a Si vacancy near the interface of SiO2 on the polar faces of 4H-SiC (3.2 Å into the 4H-SiC from interface 1, the Si face, (0001), of 4H-SiC against SiO2, at a site bonded to 4 C) was studied in r²SCAN (remark: one site in one model; the defect moves or rebonds away from this site; the same calculation in HSE06 missed its lab check), where its transition level above valence band of 4H-SiC (+2/+1) equals 0.78 eV and its transition level above valence band of 4H-SiC (+1/-1) equals 1.22 eV.